DFT results

With ωB97M-V/SMD//B3LYP-D4, we obtain for the aqueous oxidation of the Si-Si bond of Si(OSiH3)3-SiH3 (a cluster model of silicon under its native oxide) by HO2⁻ (3 further explicit waters, etchant at 1 mol/L, multistep oxidation) (remark: this method missed its lab check; no saddle was found, so a constrained structure stands in for it) an Eel(TS1, Si-O formation) − Eel(separated reactants) of -26.3 kJ mol⁻¹. Calculations on Tm-doped m-HfO2 (P21/c), 12.5 cat% Tm, with 3.12% compensating O vacancies (stress-free, one quasi-random Hf28Tm4O62 cell) with DFT-HSE06 (remark: not checked against measurements) yield a tr(ε∞)/3 of 4.16. With RPBE on rescaled r2SCAN geometries, we obtain for a single O atom inserted into amorphous TaC (in one cell, at the highest saddle of the easiest endless path, with nearby atoms Ta 1.96, Ta 1.99, Ta 2.05 Å away, without zero-point energy) (remark: not checked against measurements; for H in metallic glasses such barriers are mostly above the measured ones; a learned potential made the glass) an activation energy for permeation per atom relative to triplet O2 gas of -0.28 eV and an energy barrier to diffusion E_diff of 2.78 eV. Calculations on the (10-12) Al3 Ni2 surface (space group P-3m1) (outer planes as cut: Al/AlNi/AlNi/Al at depths of 0.0/0.7/1.3/2.0 Å, axes: 4.0 × 4.0 × 4.9 Å) with rev-vdW-DF2 (remark: not checked against measurements) yield a specific surface energy (at mid-range chemical potentials) of 1.99 J m-2, a specific surface energy (Al-poor limit) of 2.04 J m-2 and a specific surface energy (Al-rich limit) of 1.94 J m-2. With a mean-field microkinetic model on rev-vdW-DF2 (worse than guessing on published processes), we obtain for thermal ALD of Ru on Ru(0001) from Ru(cymene)(chd), then (CH3)2NNH2 (doses: 10 Pa for 2 s then 100 Pa for 10 s, with 5 s purges, chd: 1,3-cyclohexadiene, cymene: p-cymene) (remark: this model missed its lab check; the model has no sink for the precursor's carbon, so any that stays limits growth; no growth of Ru, with solid C favoured; that may be false, as this functional puts deposition too far uphill) a net Ru deposition per ALD cycle at 100 °C of 0.00 atoms/nm², a net Ru deposition per ALD cycle at 200 °C of 0.00 atoms/nm², a net Ru deposition per ALD cycle at 300 °C of 0.00 atoms/nm² and a net Ru deposition per ALD cycle at 400 °C of 0.00 atoms/nm². With DFT-r2SCAN, we obtain for a Ga atom (bonded to 5 O; 3.79 Å from the defect) at an O vacancy holding one H (charge -1; as H on metal; the missing O was bonded to 2 In and 1 Ga; nearest metals In at 1.7 Å, In at 1.8 Å, In at 2.1 Å, In at 3.0 Å and In at 3.6 Å) in amorphous 4:1:1 indium-gallium-zinc oxide (remark: such values missed their lab check; a learned potential made the glass; it may ionize in a larger cell; metals trap two of the electrons, and in HSE06 such forms are almost never as stable as charge +1) a gallium-71 quadrupolar coupling C_Q of -6.5 MHz and a quadrupolar asymmetry parameter ηQ of 0.59. With r2SCAN+rVV10//rev-vdW-DF2, we obtain for acac loss from adsorbed MoO2(acac), giving MoO2* + acac*, on Mo(111) (acac: acetylacetonate) (remark: the same calculation in rev-vdW-DF2 missed its lab check; an earlier saddle may be higher; no saddle, and the path may rise further) a barrier along the proposed path, relative to the adsorbed reactant of 0.65 eV. With PBEsol + Boltzmann transport with a constant mean free path, we obtain for Li4RhH4 (space group I4/m) (r2SCAN structure) (remark: not checked against measurements) an orbital contribution to the transverse MR ratio (3-axis avg., B·λ = 100 T·nm) of 0.28 %, an orbital contribution to the transverse MR ratio (3-axis avg., B·λ = 1000 T·nm) of 12 %, a longitudinal Lorentz-force magnetoresistance Δρ/ρ0 (three-axis mean, B × mean free path = 100 T nm) of 0.17 % and a longitudinal Lorentz-force magnetoresistance Δρ/ρ0 (three-axis mean, B × mean free path = 1000 T nm) of 6.7 %. With r2SCAN on HSE06 geometries, we obtain for a Si self-interstitial (Si_i) in 4H-carborundum (space group P6_3mc) (4H polytype, charge -1, spin 1/2, about C1 symmetry, nucleus: C with 4 Si at 1.79 to 1.94 Å, 1.85 Å from the atom with the most spin) (remark: this charge is never the stable one) a net spin within the atom's Voronoi cell of 0.035 electrons. With binary-encounter-Bethe (BEB) theory on Hartree-Fock orbitals with an ωB97M-V threshold, we obtain for gaseous LaCl (name: lanthanum monochloride) (remark: not checked against measurements; its ionization threshold is unsure; Hartree-Fock's electronic state may differ from DFT's; a ground state's spin is unsure; spin-contaminated) a total electron-impact ionization cross section at 8 eV of 2.25 Å², a total electron-impact ionization cross section at 10 eV of 3.70 Å², a total electron-impact ionization cross section at 12 eV of 4.77 Å², a total electron-impact ionization cross section at 15 eV of 6.67 Å², a total electron-impact ionization cross section at 20 eV of 8.75 Å² and a total electron-impact ionization cross section at 30 eV of 10.5 Å². Calculations on an H atom (of a hydroxyl; nearest O at 0.969 and 2.64 Å; its O has Zn at 1.95 Å (which has 4 O), Zn at 2.07 Å (4 O), In at 2.35 Å (6 O)) at interstitial H (charge +1; as a hydroxyl; nearest metals Zn at 2.4 Å, Zn at 2.5 Å, In at 2.7 Å, Ga at 3.5 Å and In at 3.6 Å) in low-density amorphous InGaZnO4 (5.24 g/cm³) with HSE06 on r2SCAN geometries (remark: such values missed their lab check, which had only other elements; a learned potential made the glass) yield a ²H quadrupole coupling C_Q (eQV_zz/h) of 0.296 MHz and a quadrupolar asymmetry parameter ηQ of 0.02. Calculations on pseudomorphic Mo on Al(110) with r2SCAN+rVV10 yield a pseudomorphic biaxial strain against an fcc (110) layer at unchanged atomic volume (positive if stretched) of 0.7 %. Calculations on the reaction Si-CH3 + HCl → Si-Cl + CH4 of one molecule with one Si-CH3 bond in amorphous porous organosilicate (SiCOH) with a 2:3 molar ratio of methyl groups to silicon (Si27C18O45H54 structural model) (at one 1.84 Å bond picked for a low transition state, with the attacked Si bonded to O at 1.62, O at 1.62, O at 1.63 and C at 1.84 Å, and the leaving C to 3 H and 1 Si at angles of 111°, 111° and 112° to the bond) with r2SCAN+rVV10 (remark: the glass is a bond-switching model) yield a ΔZPE of the pre-reaction complex (vs. free molecule + bare glass) of 0.05 eV, a ZPE of the transition state minus that of the free gas and the empty glass of 0.06 eV and a zero-point vibrational energy correction to ΔE_rxn (from the separated molecule and glass, by-product taken out to the gas phase) of 0.08 eV. With ωB97M-V/SMD//B3LYP-D4, we obtain for the first transition state in the aqueous cleavage of the In-N bond of In(OH)2(H2O)-NHIn(OH)2(H2O) (a cluster model of InN) by H2O2 (keeping its O-O bond) (3 further explicit waters, etchant at 1 mol/L, a path on which the metal first binds the new group; at this point: In-O forms and H transfer) a Wiberg index of the scissile In–N bond to the leaving group of 0.52, an IAO net charge q(In) of the central atom of 1.61 e, an IAO charge q(N) of the leaving atom of -1.01 e and a Wiberg bond index of the forming In–O bond of 0.07. With DFT-r2SCAN, we obtain for a single interstitial Cu atom in a-Ti42Si8N50 (relaxed from the largest voids, mean over sites) (remark: not checked against measurements; a learned potential made the glass) an E_sol (ref. bulk Cu) of 0.69 eV. With harmonic transition-state theory on RPBE//rev-vdW-DF2, we obtain for Al(acac)Cl* → AlCl* + acac* on the Al/Co-terminated CoAl(110) surface (acac: acetylacetonate) (remark: the program warned about an electronic state; DFT didn't follow the whole path) a log₁₀ of the forward rate constant kf (s⁻¹) at 200 °C of 4.4, a log₁₀ of the forward rate constant kf (s⁻¹) at 300 °C of 6.0 and a log₁₀ of the forward rate constant kf (s⁻¹) at 400 °C of 7.1. Calculations on Mn at an interstitial site (Mn_i) in anatase (titania) (in the lowest form on its migration path) with DFT-HSE06 (remark: not checked against measurements) yield a relaxation volume for q = +3, EF at the VBM of 10.5 Å3 and a relaxation volume in charge state +3 with the Fermi level at the conduction band minimum of 9.9 Å3. Calculations on AsH3 adsorbed on Cl-terminated Si0.5Ge0.5(100)-(2×1) (one Cl per dimer atom) (1.22 nm² cell, gas at 10 Pa) with transition-state theory on HSE06-D3(BJ)//r2SCAN+rVV10 (remark: not checked against measurements; one random arrangement of the alloy) yield a log10(equilibrium coverage) of the molecularly adsorbed species at 250 °C, as a fraction of sites and with reactions neglected of -8.4. Calculations on a Si dangling bond (backed by two Ge and one Si) near the interface of HfO2/SiO2 on Si0.75Ge0.25(001) strained to Si (0.6 Å into the Si0.75Ge0.25 from interface 4, the lower (001) face of Si0.75Ge0.25 against SiO2, total charge +1, reaction: Si-H → bare Si + H in a nearby bond) with DFT-HSE06 (remark: one path at one site in one model; this method missed its lab check) yield an energy of the transition state relative to the neutral passivated site alone and a hole at the valence edge of Si0.75Ge0.25 of 2.58 eV and an energy of the final state relative to the neutral passivated site alone and a hole at the valence edge of Si0.75Ge0.25 of 1.85 eV. Calculations on the gas-phase dissociation VO(OiPr)2⁺ → VO(OiPr)⁺ + OiPr with ωB97M-V//ωB97X-D3(BJ) (remark: not checked against measurements) yield a dissociation energy at 0 K of 3.89 eV. Calculations on the tetragonal polymorph of ZrO2 (P42/nmc) with 12.5% of its cation sites taken by In and 12.5% by Nb (stress-free, one quasi-random Zr24In4Nb4O64 cell) with HSE06 on r2SCAN+rVV10 geometries (remark: the same calculation in r2SCAN+rVV10 missed its lab check) yield an energy relative to the polar orthorhombic Pca2_1 phase of 18.1 meV per formula unit. With RPBE ΔSCF on r2SCAN+rVV10 geometries, we obtain for a Br atom (bonded to 3 Cu of the surface; one of 2 alike) of reacted Br2 (split into 2 × Br (on Cu)) on bare (111)-oriented copper surface (coverage 1.14 per nm²) (remark: other products may be lower) a Br 3d5/2 binding energy (referenced to the Fermi level, calibrated to one measured line) of 68.82 eV. Calculations on the H3O⁺-assisted cleavage of the Si–N bond of Si(NH2)F2-NHSiH3 (a Si3N4 model cluster) by HF in water (3 further explicit waters, etchant at 1 mol/L, its parts already together, associative path) with PBE0-D3(BJ)/SMD//B3LYP-D4 (remark: this method missed its lab check; probably overstates the barrier, as another protonated group would leave first; ωB97M-V's Si-N barriers are far below those from measured etch rates) yield a maximum Gibbs energy rise from the reactants or any on- or off-path minimum to a later transition state at 25 °C of 47.6 kJ mol⁻¹ and a log10 of the per-bond transition state theory rate in s⁻¹ at 25 °C with 1 M preformed etchant complex of 4.5. With ωB97M-V//ωB97X-D3(BJ), we obtain for the gas-phase dissociative ionization e⁻ + AlPhCl2 → AlPhCl⁺ + Cl + 2 e⁻ (remark: not checked against measurements) a thermochemical threshold Eth(0 K) of 11.89 eV.